Calculated properties

According to HSE06 on r2SCAN geometries, a Zn atom (bonded to 4 O; to 5 O without the defect; 3.30 Å from the defect) at interstitial H (charge +1; as a hydroxyl; nearest metals Ga at 2.3 Å, Ga at 2.6 Å, In at 2.8 Å, Zn at 2.9 Å and In at 3.0 Å) in amorphous InGaZnO4 cooled from the melt at 3 K/ps (remark: such values missed their lab check; a learned potential made the glass; includes a lasting rearrangement of the glass) has a quadrupole coupling C_Q of ⁶⁷Zn of 24.7 MHz.
At the r²SCAN level, a Zn atom (bonded to 3 O and 1 H; to 4 O without the defect; 1.75 Å from the defect) at an O vacancy holding one H (charge +1; as H on metal; the missing O was bonded to 1 Ga and 2 Zn; nearest metals Ga at 1.8 Å, Zn at 1.9 Å, Zn at 2.6 Å, Zn at 3.4 Å and Ga at 3.4 Å) in amorphous gallium zinc oxide with an atomic Ga:Zn ratio of 1:2 (remark: such values missed their lab check; a learned potential made the glass) shows a quadrupole coupling C_Q of ⁶⁷Zn of -11.6 MHz and a field-gradient asymmetry η of 0.07.
At the LAK on r2SCAN geometries level, a Zn atom (neighbours O at 1.92, 1.93 and 1.94 Å; H at 1.64 Å; nearest metal In at 2.92 Å; 1.64 Å from the defect) at an O vacancy holding one H (charge +1; as H on metal; the missing O was bonded to 2 In and 1 Zn; nearest metals Zn at 1.8 Å, In at 2.0 Å, In at 2.3 Å, In at 3.2 Å and Zn at 3.5 Å) in amorphous In-Zn oxide (In:Zn = 1:2) (remark: such values missed their lab check; a learned potential made the glass; the sign means little, as η is near 1) shows a quadrupole coupling C_Q of ⁶⁷Zn of 10.1 MHz and a field-gradient asymmetry η of 0.99.
According to r²SCAN, a Zn atom (bonded to 4 O; 3.36 Å from the defect) at an O vacancy with one H 3.4 Å away (charge +1; as H on metal; the missing O was bonded to 2 Ga and 1 Zn; the metals nearest to the vacant site are Ga at 1.7 Å, Ga at 2.0 Å, Zn at 2.1 Å, Ga at 3.3 Å and Zn at 3.4 Å) in amorphous gallium zinc oxide with an atomic Ga:Zn ratio of 2:1 (remark: such values missed their lab check; a learned potential made the glass) has a quadrupole coupling C_Q of ⁶⁷Zn of -26.5 MHz and a field-gradient asymmetry η of 0.31.
According to LAK on r2SCAN geometries, a Zn atom (bonded to 5 O; 3.28 Å from the defect) at an O vacancy holding one H (charge -1; as H on metal; the missing O was bonded to 2 In and 1 Ga; nearest metals In at 1.9 Å, Ga at 1.9 Å, In at 2.4 Å, Zn at 2.6 Å and Zn at 3.3 Å) in amorphous In-Ga-Zn-O (In:Ga:Zn = 2:1:3) (remark: such values missed their lab check; a learned potential made the glass; it may ionize in a larger cell; metals trap two of the electrons, and in HSE06 such forms are almost never as stable as charge +1) has a quadrupole coupling C_Q of ⁶⁷Zn of -11.9 MHz.
At the HSE06 on r2SCAN geometries level, a Zn atom (bonded to 4 O; 3.42 Å from the defect) at an O vacancy holding one H (charge -1; as H on metal; the missing O was bonded to 2 In and 2 Zn; nearest metals Zn at 1.9 Å, In at 1.9 Å, Zn at 2.1 Å, In at 2.4 Å and Zn at 2.7 Å) in amorphous indium zinc oxide with an atomic In:Zn ratio of 1:3 (remark: such values missed their lab check; a learned potential made the glass; it may ionize in a larger cell; metals trap two of the electrons, and in HSE06 such forms are almost never as stable as charge +1) shows a quadrupole coupling C_Q of ⁶⁷Zn of 16.8 MHz.
At the HSE06 on r2SCAN geometries level, a Zn atom (bonded to 4 O at 1.93 to 2.11 Å) in amorphous Ga-Zn oxide (Ga:Zn = 1:1) (defect-free, quenched sample 7) (remark: such values missed their lab check; a learned potential made the glass) shows a quadrupole coupling C_Q of ⁶⁷Zn of 39.2 MHz.
At the r²SCAN level, a Zn atom (bonded to 4 O; 2.79 Å from the defect) at an O vacancy with one H 2.7 Å away (charge -1; as H on metal; the missing O was bonded to 2 In and 2 Zn; the metals nearest to the vacant site are In at 1.7 Å, Zn at 1.9 Å, In at 2.0 Å, Zn at 2.7 Å and Ga at 3.6 Å) in amorphous In-Ga-Zn-O (In:Ga:Zn = 5:1:6) (remark: such values missed their lab check; a learned potential made the glass; it may ionize in a larger cell; metals trap two of the electrons, and in HSE06 such forms are almost never as stable as charge +1) shows a quadrupole coupling C_Q of ⁶⁷Zn of -25.3 MHz and a field-gradient asymmetry η of 0.56.